First-principles data

According to r2SCAN+rVV10, an unsupported 3-cation-layer Hf₀.₅Zr₀.₅O₂ (111) slab cleaved from the centrosymmetric orthorhombic Pbcn phase (Miller indices referred to a 4.9 × 5.7 × 5.2 Å cell, alternating Hf and Zr planes, clean surface) (remark: this method missed its lab check; it may have no barrier to the lower form; only metastable) has an expansion (+) or contraction (−) of the 1–2 cation layer spacing relative to bulk (numbering starts at the face with the higher vacuum level) of -0.3 % and an expansion (+) or contraction (−) of the 2–3 cation layer spacing relative to bulk (numbering starts at the face with the higher vacuum level) of -0.2 %.
According to r2SCAN+rVV10, an unsupported 3-cation-layer HfO₂ (011) slab cleaved from the centrosymmetric orthorhombic Pbcn phase (Miller indices referred to a 4.9 × 5.7 × 5.2 Å cell, clean surface) (remark: this method missed its lab check; the film left that phase as it relaxed, and what it became depends on the search) has a percentage change from bulk in the separation of cation layers 1 and 2 (labelled from the surface inwards, mean of upper and lower faces) of -18.4 %.